Calculated properties

Within PBEsol+D3(BJ), OZn (R3m, #160) (+3% uniaxial strain along [0001]) is found to have an energy relative to the unstrained cell of 3.494 meV/atom and a uniaxial stress, positive in tension of 3.991 GPa. MgSeTeZn (R3m, #160) (+0.8% biaxial strain in the (0001) plane) was studied in SevenNet-l3i5 (machine-learned potential), where its energy relative to the unstrained cell equals 1.034 meV/atom and its mean in-plane stress, positive in tension equals 0.719 GPa. Within r²SCAN, Cu2CdSiSe4 (Pmn21) (+6.75% shear strain between [100] and [001]) is found to have an energy relative to the unstrained cell of 7.173 meV/atom and a shear stress of 1.509 GPa. Within SevenNet-0 (machine-learned potential), Tl2SiSe3 (P-1) (-2.4% biaxial strain in the (001) plane, other dimensions held) is found to have an energy relative to the unstrained cell of 2.405 meV/atom and a mean in-plane stress, positive in tension of -0.507 GPa. Within PET-OMat-S+D3(BJ) (machine-learned potential), ferroelectric LiNbO₃ (R3c, #161) (+1% biaxial strain in the (0001) plane) is found to have an energy relative to the unstrained cell of 1.384 meV/atom and a mean in-plane stress, positive in tension of 2.052 GPa. C₄Ca₃Fe₄La (I4mm, #107) (-0.5% biaxial strain in the (100) plane) was studied in SevenNet-0 (machine-learned potential), where its energy relative to the unstrained cell equals 0.252 meV/atom and its mean in-plane stress, positive in tension equals -0.485 GPa. Within GGA-PBEsol, Mg2Zn2S3Te (R3m) (-0.75% biaxial strain in the (0001) plane) is found to have an energy relative to the unstrained cell of 0.883 meV/atom and a mean in-plane stress, positive in tension of -0.826 GPa. Within PET-OMat-S (machine-learned potential), AlB₂N₃ (Cmc2₁, #36) (+1% biaxial strain in the (001) plane) is found to have an energy relative to the unstrained cell of 3.165 meV/atom and a mean in-plane stress, positive in tension of 6.835 GPa. Ga₂In₃N₈Sc₃ (P2/m, #10) (+2.4% biaxial strain in the (010) plane) was studied in GGA-PBEsol, where its energy relative to the unstrained cell equals 15.48 meV/atom and its mean in-plane stress, positive in tension equals 8.827 GPa. Within DFT-LDA, As₃Nb₃PSb₂Ta₃ (C2, #5) (-2.25% biaxial strain in the (001) plane) is found to have an energy relative to the unstrained cell of 24.86 meV/atom and a mean in-plane stress, positive in tension of -10.21 GPa. Within PET-OMat-S (machine-learned potential), InNbO₄ (Pnc2, #30) (+2.4% biaxial strain in the (001) plane, other dimensions held) is found to have an energy relative to the unstrained cell of 15.70 meV/atom and a mean in-plane stress, positive in tension of 7.797 GPa. F₆MoV (R3̄, #148) (+2.25% uniaxial strain along [11-20], other dimensions held) was studied in MACE-MPA-0 (machine-learned potential), where its energy relative to the unstrained cell equals 1.615 meV/atom and its uniaxial stress, positive in tension equals 1.553 GPa.